First-principles data

tetragonal Ti3Rh2Pt (P4/mmm) / GGA-PBEsol / atomic volume 14.6 Å3/atom
trigonal SrSbAs (P3m1) / r²SCAN / atomic volume 30.2 Å3/atom